Task: estimate the rev-vdW-DF2 result for the band of the wag of CH2 bonded to C and Zn (mixed with the rock of CH3 bonded to C; one mode per cell) at the reacting site after the step Hf-O-H* + ZnEt2 → Hf-O-ZnEt* + C2H6 (earlier: HfCl4 binds at O-H and loses Cl as HCl, then H2O replaces the grafted group's Cl with OH, releasing HCl (three times)) on (101)-oriented alpha-cristobalite SiO₂ with 4.9 Q3 Si-OH surface sites per nm² (1.6 nm² surface cell) (remark: not checked against measurements; the product may have lower forms).
Answer: infrared intensity (per cell, field normal to the surface) 0.7 km/mol